Computed values

compound  space group  theory  bulk modulus B<sub>0</sub> [GPa]
Sc2NiSi  Amm2  r2SCAN+rVV10  102
hexagonal NiSb  -  revTPSS  127
HfZnO<sub>3</sub>  R3c  r²SCAN  184
Ga<sub>4</sub>In<sub>2</sub>O<sub>9</sub>  P-3c1  r²SCAN  211